cubic Y2O3 (Ia-3), Pd substitutional on Y (site 1 of 2), 1/16 substitution | optPBE-vdW (remark: doubtful: it includes the strain energy of another functional's geometry) | ΔE_sub: 9.3 eV